DFT results

| compound | symmetry | case | theory | remark | result |
|---|---|---|---|---|---|
| low-density a-InGaZnO₄ (ρ = 4.75 g/cm³) | - | O atom (neighbours Ga at 1.87 Å (which has 4 O), Ga at 1.89 Å (4 O), In at 2.13 Å (5 O)), quenched configuration 6, free of defects, after an energy-lowering rearrangement, broadening width 1 eV, measured ZnO peak used as the energy calibration standard | r2SCAN with a full core hole | such values missed their lab check; a learned potential made the glass | O K-edge absorption onset at a cross section of 0.25 Mb 532.24 eV; centre of gravity of the oxygen K-edge X-ray absorption spectrum over 528–548 eV 538.58 eV; energy position of peak 1 of 2 in the O K-edge X-ray absorption near-edge structure 534.6 eV; O K-edge XAS peak position (peak 2 of 2) 541.1 eV |
| amorphous In-Zn-O with In:Zn = 2:1 | - | O atom (bonded to 2 In and 1 Zn; 3.50 Å from the defect) at an O vacancy (charge +2; the missing O was bonded to 4 In; nearest metals In at 2.4 Å, In at 2.5 Å, In at 2.5 Å, In at 2.7 Å and Zn at 3.5 Å) | HSE06 on r2SCAN geometries | such values missed their lab check; a learned potential made the glass | ¹⁷O quadrupolar coupling constant C_Q 5.31 MHz |
| clean Rh(111) | - | band of the Rh-C stretch of CH3 bonded to Al and Rh (one mode per cell) at the reacting site after the step AlMe3 → AlMe2* + Me*, 1.0 nm² per periodic cell | DFT-PBEsol | the product may have lower forms | mean bond length ⟨r⟩ of the stretching bonds 2.145 Å |
| hydroxylated (0001) surface of hexagonal La₂O₃ with 10.0 OH groups per nm² | - | C atom (in C6H16N2Zr; bonded to 2 H, N and C; one of 2 alike) of the adsorbed product of the step O-H* + O-Zr(NEtMe)3* → (O)2Zr(NEtMe)2* + HNEtMe (earlier: Zr(NEtMe)4 binds at O-H and loses NEtMe as HNEtMe), surface coverage 0.83 nm⁻² | r2SCAN ΔSCF on r2SCAN+rVV10 geometries | not checked against measurements; one of several forms of this termination; the surface is metastable, as it has a lower form; the product may have lower forms; a little less sure, as it converged slowly | shift in C 1s binding energy relative to C bonded to 2 H, N and C in gas-phase Zr(NEtMe)4 (TEMAZ) -1.65 eV; final-state (screening) part of the C 1s shift (relative to C bonded to 2 H, N and C in gaseous Zr(NEtMe)4) -0.86 eV |
| PtAl₂ (platinum dialuminide) | #225 | interstitial bromine diffusion, ground state Br on a Pt site with the Pt atom pushed out, 1 bar each of HBr and H₂, dilute limit, no compound formation | r2SCAN + harmonic transition-state theory | not checked against measurements; the lowest interstitial has a host atom off its site, which may take a high barrier to reach; in the undisturbed crystal it would dissolve less, bind to vacancies much more strongly and perhaps move faster; one saddle of the network is mostly a move of host atoms, with an assumed prefactor; reaching this path from the most stable site may cost more | log₁₀ of the permeability Φ (atoms m⁻¹ s⁻¹) at 100 °C -40.9; log₁₀ of the permeability Φ (atoms m⁻¹ s⁻¹) at 400 °C -14.6; log₁₀ of the permeability Φ (atoms m⁻¹ s⁻¹) at 800 °C -2.3 |
| V_N–O complex near the pseudomorphic Al₀.₂₅Ga₀.₇₅N/GaN(0001) interface | - | 1.0 Å into the Al0.25Ga0.75N from interface 1, the Ga face, (0001), of GaN against Al0.25Ga0.75N | hybrid DFT (HSE06) | one site in one model; shallow levels aren't counted | lowest-energy charge state over the entire GaN bandgap 1 e |
| InGaAs₂ (indium gallium arsenide) | - | Ga PKA, ZB with CuAu ordering, 4 As nearest neighbours, 144-atom cell, 0 K, PKA direction [-0.61 -1 0.69], 12° off the nearest-neighbour bond, straight-line miss distance 0.5 Å at the As atom 2.4 Å ahead, single run at 15.7 eV | r2SCAN molecular dynamics | - | minimum Ga–In pair separation r_min attained in the simulation box 2.75 Å; d_min(In–In) reached in the cell 2.76 Å |
| gas-phase dissociation LaCp2Br⁻ → LaCpBr + Cp⁻ | - | - | ωB97M-V//ωB97X-D3(BJ) | not checked against measurements | dissociation energy at 0 K 3.36 eV |